DFT results

crystal & symmetry & functional & average volume per atom [Å^3/atom] \\
\hline
CoInO$_3$ & Cmcm & r2SCAN & 11.5 \\
CoZn2In & P21 & r2SCAN & 16.2 \\